1. In2HgZnF10 (space group P-1): GGA-PBEsol atomic volume 14.8 Å^3/atom